Simulation summary

crystal; system; method; remark; stable charge across the gap of monolayer MoS2 [e]
O dangling bond (backed by three Hf) with Cl in place of the O near the interface of amorphous HfO2 on monolayer MoS2; 2.0 Å into the amorphous HfO2 from interface 1; r2SCAN+rVV10; "one site in one model; shallow levels aren't counted"; 0.00